r2SCAN+U run on delafossite CoPtO₂(10-11) surface, half a layer of Co termination above O finished: change in distance of the outermost Co atoms from the slab midplane on relaxation = -0.25 Å
DFT-r2SCAN run on triclinic RbC₂N₇O₆(001) surface [P-1], O termination above N finished: change in distance of the outermost O atoms from the slab midplane on relaxation = -0.01 Å
DFT-r2SCAN run on wurtzite-stannite Cu₂HgGeS₄(120) surface [Pmn2₁], Ge termination above CuS finished: change in distance of the outermost Ge atoms from the slab midplane on relaxation = -0.80 Å
DFT-r2SCAN run on tetragonal Cu₃Sn(101) surface [I4/mmm], half a layer of Cu termination above Cu and Sn finished: change in distance of the outermost Cu atoms from the slab midplane on relaxation = -0.80 Å
r2SCAN+rVV10 run on tetragonal KPb₂Br₅(112) surface [I4/mcm], half a layer of Br termination above Br finished: change in distance of the outermost Br atoms from the slab midplane on relaxation = 0.06 Å
DFT-r2SCAN run on Ta2Ge [I4/mcm], (112) surface, ending in Ta over Ta2Ge2 finished: change in distance of the outermost Ta atoms from the slab midplane on relaxation = -0.55 Å
DFT-r2SCAN run on L12 VIr₃(111) surface, VIr₃ termination above VIr₃ finished: change in distance of the outermost V atoms from the slab midplane on relaxation = -0.13 Å, change in distance of the outermost Ir atoms from the slab midplane on relaxation = -0.05 Å
DFT-r2SCAN run on orthorhombic WO₃(110) surface [Pbcn], WO₀.₅ (out of WO) termination above 0.5 O (out of WO) and 2 O finished: change in distance of the outermost W atoms from the slab midplane on relaxation = -1.14 Å, change in distance of the outermost O atoms from the slab midplane on relaxation = 0.47 Å
DFT-r2SCAN run on FeIr2 [Cmcm], (001) surface, ending in FeIr2 over FeIr2 finished: change in distance of the outermost Fe atoms from the slab midplane on relaxation = -0.08 Å
DFT-r2SCAN run on tetragonal V₂MnRu(001) surface [P4/mmm], half a layer of Ru termination above V finished: change in distance of the outermost Ru atoms from the slab midplane on relaxation = -0.33 Å
DFT-r2SCAN run on Sr2FeO4 [I4/mmm], (101) surface, ending in half a plane of FeO over O finished: change in distance of the outermost Fe atoms from the slab midplane on relaxation = -0.09 Å, change in distance of the outermost O atoms from the slab midplane on relaxation = 0.20 Å
DFT-r2SCAN run on rhombohedral GeP₃(0001) surface [R-3m], Ge termination above 3 P finished: change in distance of the outermost Ge atoms from the slab midplane on relaxation = -0.07 Å